Computed values

WMo3Se8 [Pmm2] was studied in GFN1-xTB (tight binding) (remark: doubtful: it relaxed to a cell whose proportions differ from the given one's by over 8%), where its hole mass (harmonic mean over directions) equals 0.970 m_e.

rhombohedral In$_{4}$SiGe$_{3}$O$_{14}$ [R$\bar{3}$m] (-3% uniaxial strain along [1-100]) was studied in r²SCAN (remark: doubtful), where its hole mass (harmonic mean over directions) equals 1.535 m_e.

orthorhombic AlGa$_{5}$P$_{3}$As$_{3}$ [Pmm2] (+1% uniaxial strain along [001]) was studied in GGA-PBEsol, where its hole mass (harmonic mean over directions) equals 0.168 m_e, its energy relative to the unstrained cell equals 0.529 meV/atom and its uniaxial stress, positive in tension equals 0.875 GPa.

rhombohedral LuLiRb$_{2}$Cl$_{6}$ [R$\bar{3}$m] was studied in r2SCAN+rVV10, where its hole mass (harmonic mean over directions) equals 1.676 m_e.

Within SCAN, rhombohedral Al$_{2}$MgS$_{2}$Se$_{2}$ [R$\bar{3}$m] (-1.6% biaxial strain in the (0001) plane) is found to have a hole mass (harmonic mean over directions) of 0.964 m_e.

monoclinic Zr$_{2}$As$_{3}$NS$_{12}$ [Pm] was studied in GGA-PBE (remark: doubtful), where its hole mass (harmonic mean over directions) equals 1.018 m_e.

Within GGA-PBEsol, rhombohedral AlH$_{3}$ (aluminium hydride) [R$\bar{3}$c] (-2.4% biaxial strain in the (0001) plane) is found to have a hole mass (harmonic mean over directions) of 1.254 m_e, an energy relative to the unstrained cell of 2.958 meV/atom and a mean in-plane stress, positive in tension of -2.097 GPa.

Within r²SCAN, an isolated sheet of In$_{2}$BaTe$_{4}$ (on the lattice of BaBi2Te4) (remark: doubtful) is found to have a hole mass (harmonic mean over directions) of 0.389 m_e.

orthorhombic MgPbBr$_{2}$I$_{2}$ [Pmm2] was studied in r2SCAN+D3(BJ) (remark: doubtful), where its hole mass (harmonic mean over directions) equals 1.579 m_e.

monoclinic Ga$_{2}$AlN$_{3}$ [Cc] (-1.5% uniaxial strain along [100]) was studied in GGA-PBE, where its hole mass (harmonic mean over directions) equals 0.515 m_e, its energy relative to the unstrained cell equals 2.144 meV/atom and its uniaxial stress, positive in tension equals -4.013 GPa.

Within SCAN, MgLu2O4 [I4/mmm] is found to have a hole mass (harmonic mean over directions) of 1.327 m_e.

hexagonal Ga$_{2}$SeS [P6$_{3}$mc] (+2% uniaxial strain along [1-100], other dimensions held) was studied in PBE+D3(BJ), where its hole mass (harmonic mean over directions) equals 0.310 m_e, its energy relative to the unstrained cell equals 2.520 meV/atom and its uniaxial stress, positive in tension equals 1.922 GPa.

paraelectric antimony sulfide iodide (+2.4% uniaxial strain along [010]) was studied in r2SCAN+D3(BJ) (remark: doubtful), where its hole mass (harmonic mean over directions) equals 0.548 m_e.

Within GGA-PBE, CsKH6SnO6 [R3] (+3% biaxial strain in the (0001) plane, other dimensions held) (remark: doubtful) is found to have a hole mass (harmonic mean over directions) of 3.951 m_e.

CsCdF2I [Pmmm, No. 47] (+0.5% biaxial strain in the (001) plane) was studied in GGA-PBE, where its hole mass (harmonic mean over directions) equals 0.740 m_e, its energy relative to the unstrained cell equals 0.167 meV/atom and its mean in-plane stress, positive in tension equals 0.300 GPa.

Within BLYP, 2H-SiC [P63mc] (+0.75% shear strain between [1-100] and [0001]) is found to have a hole mass (harmonic mean over directions) of 0.659 m_e, an energy relative to the unstrained cell of 0.295 meV/atom and a shear stress of 1.138 GPa. In experiments on unstrained SiC (4H, P63mc), the hole mass is 1 m_e (density-of-states).

orthorhombic NbScSr$_{2}$O$_{6}$ [Amm2] (+3% biaxial strain in the (010) plane) was studied in WC (remark: doubtful), where its hole mass (harmonic mean over directions) equals 1.473 m_e.

Within PBE+D3(BJ), MgZnO2 [Pmn21] (+1% uniaxial strain along [010]) is found to have a hole mass (harmonic mean over directions) of 0.945 m_e, an energy relative to the unstrained cell of 0.177 meV/atom and a uniaxial stress, positive in tension of 0.575 GPa.

Within GGA-PBE, orthorhombic Ge$_{3}$SiO$_{8}$ [Cmmm] is found to have a hole mass (harmonic mean over directions) of 1.346 m_e.

monoclinic Sn$_{6}$Cd$_{2}$SSe$_{5}$Te$_{2}$ [Pm] (on the lattice of Sn6Ge2SSe5Te2) was studied in PW91, where its hole mass (harmonic mean over directions) equals 0.522 m_e.

CsH2PO4 [P21/m] (+3.38% shear strain between [001] and [010]) was studied in LAK (remark: doubtful), where its hole mass (harmonic mean over directions) equals 5.548 m_e.

Within r2SCAN+SOC, K2ScBO4 [F-43m] (remark: doubtful) is found to have a hole mass (harmonic mean over directions) of 1.694 m_e.

Within GGA-PBEsol, Ca3BN2Br3 [R32] (+1% biaxial strain in the (0001) plane) is found to have a hole mass (harmonic mean over directions) of 2.800 m_e, an energy relative to the unstrained cell of 0.613 meV/atom and a mean in-plane stress, positive in tension of 0.466 GPa.

Within GGA-PBE, trigonal AlIn$_{2}$P$_{2}$As [P3m1] is found to have a hole mass (harmonic mean over directions) of 0.149 m_e, a shear modulus (Hill average) of 33.72 GPa, a Young's modulus (Hill average) of 85.62 GPa, an elastic constant C11 of 113.5 GPa and an elastic constant C12 of 39.68 GPa.